DFT results

triclinic RbCrAsO4 [#2] was studied in PBE+U, where its largest on-site spin moment equals 3.750 μ_B.